First-principles data

| Compound | Space group | System | Functional | Remark | Maximum displacement of a host atom from its unrelaxed position [Å] |
|---|---|---|---|---|---|
| InAlO2 | R-3m | neutral O interstitial, 28-atom cell | DFT-r2SCAN | - | 0.279 |
| CoPdNi2 | I-4m2, #119 | O_i^{×}, supercell of 32 atoms | DFT-r2SCAN | - | 0.415 |
| MoCuAl2 | Cmmm, #65 | N_i^{×}, supercell of 32 atoms | DFT-r2SCAN | - | 0.210 |
| VNbO4 | Pmma, #51 | H_i^{×}, supercell of 24 atoms | DFT-r2SCAN | - | 0.332 |
| La3Te4 | I-43d | neutral He interstitial, 28-atom cell | DFT-r2SCAN | - | 0.091 |
| Rb3NaRu2O8 | P-3m1 | neutral Rb interstitial, 28-atom cell | DFT-r2SCAN | - | 0.894 |
| Sc2AuAl3 | R-3m, #166 | C_i^{×}, supercell of 24 atoms | DFT-r2SCAN | - | 0.327 |
| Ba2WInO6 | Fm-3m | neutral H interstitial, 30-atom cell | DFT-r2SCAN | - | 0.257 |
| Sn4SeTe3 | P2/c, #13 | Te_Se^{×}, supercell of 32 atoms | DFT-r2SCAN | doubtful: the cells may differ in a second way, such as a distortion that only some of them made, so their differences needn't come from the stated change | 0.198 |
| RbO8 | P4/mmm, #123 | H_i^{×}, supercell of 36 atoms | r2SCAN+D3(BJ) | doubtful: the cell, or its vacuum, may be too small for this result | 0.560 |
| InAl7N8 | Cm, #8 | N_i^{×}, supercell of 32 atoms | DFT-r2SCAN | - | 0.849 |
| CsK2CoO2 | I4/mmm, #139 | V_Cs^{×}, supercell of 30 atoms | DFT-r2SCAN | - | 0.289 |